Calculated properties

[HSE] cubic yttrium(III) oxide, interstitial O (O_i), charge +1, spin 1/2, about C1 symmetry, nucleus: Y with 6 O at 2.16 to 2.32 Å, 2.29 Å from the atom with the most spin (remark: the isotropic part lacks core polarization): ⁸⁹Y isotropic hyperfine coupling constant = 4.12 MHz, Y-89 axial HFCC b (A∥ = a_iso + 2b) = 0.11 MHz